Simulation summary

PBEsol+DMFT run on TiPd3Zn2 (P4/mmm, #123), (101) surface plane, 11.0 Å film finished: largest local d moment surviving at long times in the paramagnet = 0.559 μ_B, largest instantaneous d-shell magnetic moment = 1.720 μ_B, mass enhancement factor = 1.316
mBEEF run on SrAgVTe3 (P21/m), (001) surface, 9.4 Å film finished: work function = 5.3 eV
GGA-PBEsol run on TiMo2Si5Ge (C2, #5) finished: calculated electronic band gap = 0.0 eV
HSE12s run on InCuGa2O4 (P-1, #2), Br_O center (site 2 of 4), 1 in 16 finished: near-Fermi-level density of states (DOS, window half-width ≈ 0.4 eV) = 0.069 states/eV per atom